According to r2SCAN+SOC, the (010) surface plane of monoclinic niobium platinum germanide (NbPtGe) (P21/m) (film thickness 3.9 Å) (remark: doubtful: it includes the strain energy of another functional's geometry) has a surface energy of 1.71 J/m2.

At the hybrid DFT (HSE06) level, a (101)-oriented tetragonal Ti-Ru-Zn compound Ti5Ru4Zn surface (P4/mmm) (film thickness 9.0 Å) (remark: doubtful: it includes the strain energy of another functional's geometry) shows a surface energy of 2.90 J/m2.